Simulation summary

When Pb on Si's site in 4H-SiC (P63mc) (4H polytype, hexagonal (h) Si site, neutral, 1e20 defects/cm³, averaged over directions) is calculated with r²SCAN + T-matrix and Boltzmann transport (remark: this method missed its lab check), the lattice thermal conductivity at 300 K (with only the defect's mass change) is 134 W/(m K) and the lattice thermal conductivity at 300 K (with only the defect's force-constant change) is 317 W/(m K).